When NiCrO3 (space group R-3) is calculated with DFT (r2SCAN), the formation energy is -1.76 eV per atom.
We ran DFT (PBE) on B2 lithium auride and found that its formation energy is -0.55 eV per atom.